Calculated properties

TiNbO4 (Pmma) was studied in r²SCAN, where its formation enthalpy equals -2.95 eV/atom.

hexagonal HfSiC2 (P63mc) was studied in GGA-PBEsol, where its formation enthalpy equals -0.06 eV/atom.